The (11-20) surface of GaAl2Sb3 [P3m1] (4.4-Å-thick slab) was studied in PBE, where its surface energy equals 0.42 J/m². The (11-20) surface of TaWMo [P3m1] (6.8-Å-thick slab) was studied in rev-vdW-DF2, where its work function equals 5.03 eV. The (010) surface of ZrTi2N3 [Immm] (4.4-Å-thick slab) was studied in PBEsol, where its surface energy equals 1.53 J/m². The (100) surface of Cd3SSeTe [Imm2] (4.4-Å-thick slab) was studied in PBE0@PBE, where its electron affinity equals 3.20 eV. The (0001) surface of 4H-copper [P63/mmc] (14.5-Å-thick slab) was studied in PBEsol, where its density of states within about 0.2 eV of the Fermi level equals 0.333 states/eV per atom. A neutral C monovacancy (V_C) (site 3 of 4) in Si5C4Ge [Cm] (relative to the pure elements, supercell of 30 atoms) was studied in PBE (remark: doubtful), where its formation energy equals 2.32 eV. Within LDA, a neutral O monovacancy (V_O) (next to 1 Ge and 2 Sn) in SnGeO4 [Cmmm] (24-atom host supercell) is found to have a mean outward shift of the defect site's first shell of neighbours of -0.104 Å and a largest shift of a host atom of 0.199 Å. Within PBEsol, N-site O (O_N) (next to 3 Si) in Ge3Si3N8 [P-6] (substitution level 1/16) (remark: doubtful) is found to have a net spin moment of the cell of 0.498 μB and a largest spin moment on one atom of 0.022 μB. Sb substituting for Te in Hg2STe [R3m] (1 in 7) was studied in PET-OMAD-S (machine-learned potential), where its substitution energy equals 0.78 eV. Hf4ZrN5 [I4/mmm] was studied in LDA (remark: doubtful: it includes the strain energy of another functional's geometry), where its formation energy equals -2.41 eV per atom. A neutral Ti monovacancy (V_Ti) (site 3 of 3) in TaTi3Si4 [Pmmm] (32-atom host supercell) was studied in PBE, where its density of states within about 0.4 eV of the Fermi level equals 0.597 states/eV per atom. The (010) surface of BaSeS [Cc] (7.4-Å-thick slab) was studied in HSE06@PBE, where its theoretical smallest direct gap equals 2.024 eV. Within PBE, WTe2CrO12 [Pmm2] (remark: doubtful: the cell and its end members may not have kept one structure) is found to have an energy of mixing from W3CrO12 and Te3CrO12 in the Pmm2 structure of -10.96 meV/atom. Si-site Mn (Mn_Si) (site 1 of 3) in Ge4Si3C [P3m1] (Mn doping level: 8.33%) was studied in TPSS, where its density of states within about 0.4 eV of the Fermi level equals 0.144 states/eV per atom, its spin polarisation near the Fermi level equals 18.35 %, its net spin moment of the cell equals 3.466 μB and its largest spin moment on one atom equals 3.226 μB. Within PET-MAD-S 1.6 (machine-learned potential), a neutral Sb monovacancy (V_Sb) (4-fold site) in LaPd2Sb2 [P4/nmm] (relative to the pure elements, supercell of 30 atoms) is found to have a formation energy of 1.16 eV. Cd-site Zn (Zn_Cd) in cadmium(II) chloride [C2/m] (substitution level 1/12) was studied in vdW-DF-cx (remark: doubtful: it includes the strain energy of another functional's geometry), where its substitution energy equals 0.05 eV. Within LDA, Ga2SbP [P-4m2] (remark: doubtful: it includes the strain energy of another functional's geometry) is found to have an energy of mixing from GaP and GaSb in the F-43m structure of 63.71 meV/atom. Within PBEsol+D3, a neutral In interstitial in epsilon-InSe [P-6m2] (under +2% of biaxial strain in the (0001) plane, 32-atom cell, Se-rich) (remark: doubtful: it includes the strain energy of another functional's geometry) is found to have a formation energy of 2.48 eV. Within PBE, the (010) surface of tantalum(V) oxide [Cmmm] (19.7-Å-thick slab) is found to have an electron affinity of 4.61 eV. Measurements on Ta2O5 (phase not stated) find an electron affinity of 3.2 eV. Within PBE, SnSe2O6 [P21/c] is found to have a theoretical band gap of 3.32 eV. The (100) surface of WPtPd [Imm2] (6.9-Å-thick slab) was studied in PBE, where its work function equals 4.82 eV. Within WC, a neutral Ge-on-Si antisite defect (Ge_Si) in Si4Ge3C [P-42m] (-3% biaxial strain in the (001) plane, 32-atom supercell) is found to have a density of states within about 0.4 eV of the Fermi level of 0.118 states/eV per atom. A neutral Ge-on-Si antisite defect (Ge_Si) (site 6 of 6) in SiGe [P1] (48-atom host supercell, Ge-rich regime) was studied in LDA (remark: doubtful: it includes the strain energy of another functional's geometry), where its formation energy equals 0.00 eV. Within PET-OMat-S (machine-learned potential), the (11-20) surface of Ga2AuBi3 [P6/mmm] (5.4-Å-thick slab) is found to have a surface energy of 0.19 J/m².